compound & symmetry & case & functional & remark & result \\
\hline
TiSi2 & Fddd & randomly placed Cr atoms on Ti sites, 11.9 per 100 lattice sites, or 36% of the Ti sites, begun with parallel moments, atoms at rest, averaged over directions & LDA + Kubo-Greenwood on PBEsol geometries & - & residual electrical resistivity of the up-spin subband alone (initial moments taken as spin up) 300 μΩ cm; spin-down residual resistivity (spin antiparallel to the initial moments) 300 μΩ cm \\
Q³ α-cristobalite SiO2(101) surface (4.9 SiOH nm⁻²) & - & band of the O-H stretch of OH bonded to Hf (the 2nd highest in wavenumber of 3 such; one mode per cell) at the reacting site before the step Hf-O-H* + SiH(NMe2)3 → Hf-O-SiH(NMe2)2* + HNMe2 (earlier: HfCl4 binds at O-H and loses Cl as HCl, then H2O replaces the grafted group's Cl with OH, releasing HCl (three times)), 1.6 nm² cell & rev-vdW-DF2 & - & mean bond distance of the stretching bonds 0.969 angstrom \\
V_Si near the interface of HfO2 over SiO2 on Si(110) & - & 0.8 Å into the Si from interface 1, the upper (110) face of Si against SiO2, at a site bonded to 1 O + 3 Si & TASK & one site in one model; shallow levels aren't counted; includes a wider rearrangement of the stack & stable charge q for EV ≤ EF ≤ EC of Si 0.00 e \\
reaction HCl* → Cl* + H* on Al/Cu-terminated θ-CuAl2(101) & - & - & rev-vdW-DF2 & not checked against measurements & reaction energy with each species adsorbed separately -1.54 eV \\
Si DB with three O nearest neighbours near the Si(001)/SiO2 interface (model #4) & - & 3.3 Å into the amorphous SiO2 from interface 1, total charge 0, reaction: Si• + HF → Si-F + H & r²SCAN & one path at one site in one model; the released atom ends up bonded, not free; the reactants have a lower arrangement; only H's modes are counted, with one too many at the saddle; not checked against measurements & zero-point vibrational energy (ZPVE) correction to the forward barrier height, with H -0.063 eV; zero-point vibrational energy (ZPVE) correction to the forward barrier height, deuterium case -0.045 eV; zero-point shift of the backward barrier, protium -0.075 eV; zero-point energy correction to the reverse barrier for deuterium -0.053 eV; ΔZPE of reaction for H 0.012 eV; ΔZPE of reaction for D 0.009 eV \\
GaN(10-10), with one NH2 on each top Ga and one H on each top N & - & band of the symmetric Si-C stretch of CH3 bonded to Si (one mode per cell) at the reacting site after the step N-H* + SiMe3(NMe2) → N-SiMe3* + HNMe2, 1.0 nm² cell & PBEsol & not checked against measurements; another conformer than in r2SCAN+rVV10; the product may have lower forms; rough, from few k-points & total in-plane IR intensity per cell (both components added) 5.7 km/mol \\
one P guest atom on free-standing monolayer 1H-MoS2 with a top-and-bottom pair of V_S (closest possible) & - & - & r²SCAN+rVV10 & r2SCAN+rVV10 missed the one such barrier measured; bonds of the sheet break open & energy at the translocation transition state referenced to the gas-phase atom -2.48 eV; transition-state energy for passing through, relative to an adatom on the pristine sheet -1.69 eV \\
Si2H6* + Cl* -> SiH3SiH2* + HCl* on Ni/Si-terminated NiSi(111), Cl precoverage 6.9 per nm² & - & 1.16 nm² cell & optB88-vdW//rev-vdW-DF2 & the same calculation in rev-vdW-DF2 missed its lab check on clean surfaces' barriers; the surface itself rearranges; it binds differently on the clean surface & ΔETS relative to the clean surface (gas-phase reference for both) 0.90 eV \\
amorphous Ga-Zn oxide (Ga:Zn = 2:1) & - & Zn atom (bonded to 4 O; to 5 O without the defect; 2.83 Å from the defect) at an O vacancy holding two H (charge +2; as one H on metal and a hydroxyl; the missing O was bonded to 2 Ga and 1 Zn; nearest metals Ga at 1.7 Å, Zn at 2.0 Å, Ga at 2.5 Å, Zn at 2.9 Å and Ga at 3.1 Å) & r²SCAN & such values missed their lab check; a learned potential made the glass; includes a lasting rearrangement of the glass & electric quadrupole interaction constant C_Q(⁶⁷Zn) 24.4 MHz; EFG asymmetry parameter η 0.32 \\
W & Im-3m & ordered alloy with Re substituting for 1 of 16 W atoms, neutral W15Re cell of symmetry Pm-3m, in tension along [100], other stresses relaxed & r²SCAN & - & ε_trans (⊥ load, ⊥ [010]) at ε_axial = +1% -0.3 %; ε_trans (⊥ load, ⊥ [010]) at ε_axial = +2.5% -0.7 %; ε_trans (⊥ load, ⊥ [010]) at ε_axial = +5% -1.3 %; ε_trans (⊥ load, ⊥ [010]) at ε_axial = +7.5% -2.0 %; ε_trans (⊥ load, ⊥ [010]) at ε_axial = +10% -2.8 %; ε_trans (⊥ load, ⊥ [010]) at ε_axial = +12.5% -3.6 % \\
the gas-phase ligand exchange WH2Cp2 + Al(N(CH3)2)3 → WH(N(CH3)2)Cp2 + AlH(N(CH3)2)2 & - & - & transition-state theory with Eckart tunneling on ωB97M-V//ωB97X-D3(BJ) & not checked against measurements & log₁₀ of the rate coefficient in cm³ molecule⁻¹ s⁻¹ at 100 °C in the high-pressure limit -32.2; log₁₀ of the rate coefficient in cm³ molecule⁻¹ s⁻¹ at 200 °C in the high-pressure limit -28.9; log₁₀ of the rate coefficient in cm³ molecule⁻¹ s⁻¹ at 300 °C in the high-pressure limit -26.8; log₁₀ of the rate coefficient in cm³ molecule⁻¹ s⁻¹ at 400 °C in the high-pressure limit -25.3 \\
monoclinic HfO2 & P21/c & Ca on Hf's site next to Zr on Hf's site, charge -1, spin 1/2, about C1 symmetry, nucleus: Zr with 7 O at 1.95 to 2.30 Å, part of the defect, 3.83 Å from the atom with the most spin & r²SCAN on HSE06 geometries & this charge is never the stable one & net spin within the atom's Voronoi cell 0.000 electrons \\
amorphous oxide of In and Ga in the atomic ratio 1:5 & - & O atom (bonded to 3 Ga at 1.83 to 1.94 Å), defect-free, quenched sample 8 & LAK on r²SCAN geometries & such values missed their lab check; a learned potential made the glass & C_Q(¹⁷O) 4.19 MHz \\
2×2-reconstructed InN(0001) with N adatoms and H termination outside the reaction site & - & reaction SiH3* + H* → SiH4(g) (recombinative desorption) at an adatom and the nearest rest atom (N-SiH3 and In-H), 1.30 nm² cell & rev-vdW-DF2//r²SCAN+rVV10 & r2SCAN+rVV10 missed its lab check on barriers; a structure isn't fully relaxed; the reference surface relaxed to a lower form & overall activation energy, largest rise from any state to a later one, with desorption included 2.85 eV \\
isolated Sb atom adsorbed at the B-type ledge of Pt(111) (triangular microfacet geometry) & - & - & transition-state theory on r²SCAN+rVV10 with PBEsol's prefactor & this method missed its lab check on barriers; the slab's magnetism may be an artefact & hop frequency per pathway along the bottom of the step at 25 °C 100 s⁻¹; hop frequency per pathway along the bottom of the step at 100 °C 11000 s⁻¹; hop frequency per pathway along the bottom of the step at 250 °C 2.4e+06 s⁻¹; hop frequency per pathway along the bottom of the step at 400 °C 4.8e+07 s⁻¹ \\
NiSi2 & Fm-3m & Fe at the Ni position, rich limits set by the pure elements or spontaneous vacancies, ignoring other compounds & optB86b-vdW on r²SCAN geometries & not checked against measurements & solution energy of Fe under Ni-rich conditions, relative to bulk Fe -0.69 eV; solution energy of Fe under Si-rich conditions, relative to bulk Fe -1.67 eV \\
chlorine-assisted abstraction HCOOH* + Cl* → HCOO* + HCl* on Rh(211) precovered with 5.6 Cl per nm² & - & 1.07 nm² cell & harmonic transition-state theory on optB88-vdW//rev-vdW-DF2 & the same calculation in rev-vdW-DF2 missed its lab check on clean surfaces' barriers; the saddle has no imaginary mode on a rigid slab & common logarithm of the rate constant of the forward reaction in s⁻¹ per site, at 200 °C and unit coverages 7.8; common logarithm of the rate constant of the forward reaction in s⁻¹ per site, at 300 °C and unit coverages 8.5; common logarithm of the rate constant of the forward reaction in s⁻¹ per site, at 400 °C and unit coverages 9.0; log10(k_rev/s⁻¹) at 300 °C, per site at unit coverages 11.4 \\
2H-MoSe2 & P63/mmc & vanadium (V, which isn't a vacancy) on Mo's site, in the growth that favours it most, with chemical potentials relative to the elements of -2.57 eV for V and -2.25 eV for Mo & r²SCAN+rVV10 with HSE06 band edges & the defect may not keep this charge in a larger cell; not checked against measurements & formation energy (charge +1, Fermi level at VBM) 0.77 eV \\
cubic diamond (C) & - & substitutional O atom, neutral, 2 unpaired electrons & HSE06 (partly with r²SCAN force constants) + T-matrix & not checked against measurements; leaves out scattering by the defect's spin or reorientation; from a small supercell, whose images affect the defect strongly & lowest resonant phonon-scattering frequency, sharp or broad, from the scattering phase shifts 13 THz \\
initially clean Mo(110) with 7.2 Br atoms added per nm² & - & recoil ejection of MoBr2 from the surface, kick along the outward normal to the group MoBr2 as a whole with ligands that it shared with its neighbours, which has 10 Mo-Mo and 4 Br-Mo bonds to the surface and whose Mo lies 2.08 Å below the highest atom, 0.84 nm² cell at 0 K & r²SCAN & - & average Mo-Mo bond length to the surface before the kick 2.89 angstrom; mean Br-Mo bond length between it and the substrate before the kick 2.71 angstrom; mean Mo–Br bond distance within the group prior to the kick 2.73 angstrom; net Bader (AIM) charge on the group in the pre-recoil state -0.75 e; Bader charge on the kicked Mo atom before the kick 0.24 e; mean partial charge from Bader analysis on the molybdenum attached to it before momentum transfer 0.13 e \\
AlN(10-10), with one OH on each top Al and one H on each top N & - & etch step *Al + *NH2 + HCl(g) → *Al-Cl + NH3(g) (HCl turning NH2 into NH3; once the site has reacted with 1 HCl), 0.93 nm² cell & r²SCAN+rVV10 & includes the relief of any strain from the step before; other bonds change too; the surface is metastable, as it has a lower form & ZPE correction to the reaction energy (separated reactants → separated products) 0.02 eV \\
AlRu & Pm-3m & unsupported (111) film with a thickness of 0.78 nm, made, 9 atomic layers, both faces Al-terminated, with 6.5 Cl atoms/nm² adsorbed in an ordered layer on the top face, 300 K, current along [1-21] & RPBE on rescaled r²SCAN geometries & not checked against measurements & σ/σ_bulk (same constant τ) 0.236 \\
gaseous ZrMeF3 & - & name: trifluoro(methyl)zirconium & G0W0@ωB97X-D3(BJ)//ωB97X-D3(BJ) & not checked against measurements & binding energy of the occupied level numbered 7 from the HOMO, degenerate sets counted once 35.0 eV; binding energy of the occupied level numbered 8 from the HOMO, degenerate sets counted once 35.9 eV; binding energy of the occupied level numbered 9 from the HOMO, degenerate sets counted once 39.0 eV; binding energy of the occupied level numbered 10 from the HOMO, degenerate sets counted once 40.2 eV \\
α-Al2O3 & - & pair made of Ga at the Al position and C at the O position, charge -1, spin 1/2, about C1 symmetry, nucleus: O with 4 Al at 1.86 to 1.94 Å, 2.87 Å from the atom with the most spin & DD-PBE0 on HSE06 geometries & - & isotropic ¹⁷O hyperfine constant A_iso -9.28 MHz; ¹⁷O anisotropic HFCC A_aniso (A∥ = A_iso + 2A_aniso) -2.46 MHz; oxygen-17 quadrupole coupling constant (QCC) 2.24 MHz; net spin within the atom's Voronoi cell 0.015 electrons \\